orthorhombic Sn₃Au₂PtLu₃ (Imm2)
functional: GGA-PBEsol
formation energy per atom: -0.91 eV/atom